When the trigonal InAlN₂ (10-13) surface [P3m1] is calculated with DFT (r2SCAN) (remark: may be polar), the surface energy per unit area is 1.93 J/m².